{"formula": "Co3 In2 Ir1 Ti2", "sg": "P4/nmm", "xc": "r²SCAN", "B_0 [GPa]": 166}